A neutral Si-on-Co antisite in CoNiSi4 (space group P4/mmm) (under -1% of biaxial strain in the (001) plane, 24-atom cell) was studied in PBEsol, where its density of states within about 0.4 eV of the Fermi energy equals 0.263 states/eV per atom. Ga at the Si position in Y₂AlSi₂ (space group Immm, orthorhombic) (10% Ga) was studied in PW91, where its density of states within about 0.4 eV of the Fermi energy equals 0.478 states/eV per atom. Within rev-vdW-DF2, Cr substituting for Ta in ZrTaTe4 (space group P-3m1) (1 in 4) is found to have a density of states within about 0.4 eV of the Fermi energy of 0.459 states/eV per atom, a spin polarisation of the electronic states near the Fermi level of -1.30 %, a M_tot per cell of 2.519 μ_B and a maximum local spin moment of 2.721 μ_B. Within SCAN, ZrTa₂Si₆ (space group C222, orthorhombic) is found to have a density of states within about 0.4 eV of the Fermi energy of 0.242 states/eV per atom. Sn₃Ge₃Si₄ (space group R3m, rhombohedral) was studied in PBE, where its density of states within about 0.4 eV of the Fermi energy equals 0.068 states/eV per atom. Cd at the Mg position in Mg₃Sc (space group Pm3̄m, cubic) (1 in 24) was studied in PBE, where its density of states within about 0.4 eV of the Fermi energy equals 0.843 states/eV per atom. Within PBE, neutral antisite Pd on the Co sublattice in CoPd (space group R3̄m, rhombohedral) (32-atom cell) is found to have a density of states within about 0.4 eV of the Fermi energy of 1.236 states/eV per atom, a spin polarisation of the electronic states near the Fermi level of -70.91 %, a M_tot per cell of 32.65 μ_B and a maximum local spin moment of 1.930 μ_B. Al at the Cd position in Ni₂CdO₄ (space group I4₁/a, tetragonal) (1 in 4) was studied in PBE, where its density of states within about 0.4 eV of the Fermi energy equals 0.404 states/eV per atom, its spin polarisation of the electronic states near the Fermi level equals 82.57 %, its M_tot per cell equals 9.006 μ_B and its maximum local spin moment equals 0.897 μ_B.